DFT results

Formula	Symmetry	System	Method	Result
AuAg3	C2/m, monoclinic	(010) face, 5.7 Å thin film	r2SCAN+D3(BJ)	mean density of states in a window of roughly ±0.2 eV centred on E_F 0.306 states/eV per atom
Nb2Co3Cu	Ama2, orthorhombic	(010) face, 12.3 Å thin film	PBEsol	mean density of states in a window of roughly ±0.2 eV centred on E_F 1.331 states/eV per atom; DOS spin polarization near E_F -2.92 %; maximum spin magnetic moment on a single atom 1.087 μB